| compound | system | functional | remark | C_Q(¹⁷O) [MHz] | η (EFG) |
|---|---|---|---|---|---|
| InGaZnO$_4$ quenched into the amorphous state at 270 K ps⁻¹ | O atom (bonded to 2 In and 1 Ga; 3.10 Å from the defect) at an O vacancy (charge 0; the missing O was bonded to 1 In, 1 Ga and 1 Zn; nearest metals Zn at 1.3 Å, Ga at 2.0 Å, In at 2.4 Å, Ga at 3.2 Å and Ga at 3.5 Å) | DFT-r2SCAN | such values missed their lab check; a learned potential made the glass | 4.54 | 0.30 |